compound & symmetry & system & method & remark & substitution energy [eV] \\
\hline
tetragonal ordered Sc$_{0.75}$Al$_{0.25}$N & I4/mmm & lead atom occupying an aluminum lattice site (Pb$_\text{Al}$), sublattice concentration 1/4 & DFT-r2SCAN & - & 5.44 \\
rhombohedral IrCo$_{3}$GeSi$_{3}$ & R3 & gold atom occupying an iridium lattice site (Au$_\text{Ir}$), sublattice concentration 1/4 & MS2 & doubtful: it includes the strain energy of another functional's geometry & 2.53 \\
B6As & R-3m & Si substituting for As, 1 in 4 & DFT (LDA) & doubtful: it includes the strain energy of another functional's geometry & 1.66 \\
trigonal TaWS$_{4}$ & P-3m1 & niobium atom occupying a tantalum lattice site (Nb$_\text{Ta}$), sublattice concentration 1/6 & DFT-PBE & doubtful: it includes the strain energy of another functional's geometry & 0.09 \\